With r2SCAN+rVV10, we obtain for a single Pd adatom on Re(0001) a d_min(adatom–Re) at the saddle point of the lowest-energy hopping path of 2.55 Å, a vertical distance above the clean surface's outermost atom at the saddle of the minimum-barrier hop of 2.13 Å, a Bader charge at the saddle point for the most favorable hop of -0.27 e and a Hirshfeld spin moment (absolute value) of the diffusing adatom at the top of the lowest hopping barrier of 0.00 μB.